{"compound": "single N-for-O substitution in an amorphous oxide with cation composition In:Ga:Zn = 2:1:3", "method": "HSE06 (relaxed in HSE06)", "remark": "a learned potential made the glass; not checked against measurements, and a related check on crystals missed; the sites that gave a value needn't be typical", "standard deviation σ of the site-resolved reaction energies for filling oxygen vacancies of charge 0 from ½N2 to give defects of charge -1 with the Fermi level at the bottom of the conduction band [eV]": 0.45, "standard deviation σ of the site-resolved reaction energies for filling oxygen vacancies of charge +2 from ½N2 to give defects of charge -1 with the Fermi level at the bottom of the conduction band [eV]": 0.69}
{"compound": "F on O's site in amorphous In-Ga-Zn oxide (In:Ga:Zn = 2:3:1)", "method": "HISS", "remark": "a learned potential made the glass; not checked against measurements", "standard deviation σ of the site-resolved reaction energies for filling oxygen vacancies of charge 0 from ½F2 to give defects of charge +1 with the Fermi level at the bottom of the conduction band [eV]": 0.57, "standard deviation σ of the site-resolved reaction energies for filling oxygen vacancies of charge +2 from ½F2 to give defects of charge +1 with the Fermi level at the bottom of the conduction band [eV]": 0.54}
{"compound": "single F-for-O substitution in an amorphous oxide with cation composition In:Ga:Zn = 4:2:3", "method": "HISS", "remark": "a learned potential made the glass; not checked against measurements; the sites that gave a value needn't be typical", "standard deviation σ of the site-resolved reaction energies for filling oxygen vacancies of charge +2 from ½F2 to give defects of charge +1 with the Fermi level at the bottom of the conduction band [eV]": 0.41}
{"compound": "single F-for-O substitution in an amorphous oxide with cation composition In:Ga:Zn = 10:1:1", "method": "HSE06 (relaxed in HSE06)", "remark": "a learned potential made the glass; not checked against measurements; the sites that gave a value needn't be typical", "standard deviation σ of the site-resolved reaction energies for filling oxygen vacancies of charge 0 from ½F2 to give defects of charge +1 with the Fermi level at the bottom of the conduction band [eV]": 0.46}